formula & space group & method & CBM effective mass [mₑ] \\
\hline
Cs$_2$KNpO$_4$ & P2/m, #10 & DFT-r2SCAN & 1.80 \\